First-principles data

| Formula | Case | Method | Length of the forming Al–H bond [angstrom] | Mayer bond index for the forming Al-H bond |
|---|---|---|---|---|
| TS of the ligand exchange GeH4(g) + AlI3(g) → GeH3I(g) + AlHI2(g) | reaction path with 2S+1 = 1 | ωB97X-D3(BJ) | 1.64 | 0.55 |